Formula	Space group	System	Theory	Remark	Result
one Cr atom on suspended monolayer 1H-MoS2 where the two S atoms of one column are both exchanged for O	-	relaxed adsorption geometry	r2SCAN+rVV10	-	Bader charge of Cr 1.08 e; Hirshfeld moment of Cr 3.86 μB; net spin moment 4 μB; shortest Cr-O distance 1.84 Å; shortest Cr-S distance 2.45 Å; shortest Cr-Mo distance 2.68 Å
cubic NiAl (nickel monoaluminide)	Pm-3m	substitutional Cr on the Al sublattice at an anti-phase boundary on (112), R = 1/2[11-1]	DFT (r2SCAN)	this method probably overstates the magnetism	Bader charge of Cr (on the site nearest the fault plane) 0.42 e; distance from Cr to its nearest atom (on the site nearest the fault plane) 2.499 Å; Bader charge of Cr (far from the fault) 0.68 e; distance from Cr to its nearest atom (far from the fault) 2.522 Å; relaxation volume (far from the fault) 1.4 Å³
one Cr atom on unsupported monolayer hexagonal BN containing a Stone-Wales defect	-	adsorbed from below	r2SCAN+rVV10	the atom heals the defect	Bader charge of Cr 0.24 e; Hirshfeld moment of Cr 5.40 μB; net spin moment 6 μB; shortest Cr-B distance 2.48 Å
one Cr atom on a free-standing pristine MoSe2 monolayer with the trigonal prismatic 1H structure	-	relaxed adsorption geometry	r2SCAN+rVV10	-	Bader charge of Cr 0.59 e; Hirshfeld moment of Cr 4.77 μB; net spin moment 6 μB; shortest Cr-Se distance 2.56 Å